Q: What does DFT (PBEsol) give for the (1 0 1) surface of Y5PtZn4 in #123 (3.5 Å film)?
A: The workfunction is 3.50 eV.

Q: What does DFT-LDA give for RbMg3CdP3 in #25 (remark: doubtful)?
A: The reciprocal of the direction-averaged inverse hole effective mass is 0.798 m_0.

Q: What does HSE06 hybrid DFT give for a neutral Ga vacancy (VGa) (7-fold site) in CaPdGa11 in #2 (26-atom cell)?
A: The electronic density of states near the Fermi level (within about 0.4 eV) is 0.307 states/eV per atom.

Q: What does r²SCAN+D3(BJ) give for a sheet of TaNiTe2 in #53 (1 layer)?
A: The electronic density of states near the Fermi level (within about 0.2 eV) is 0.500 states/eV per atom.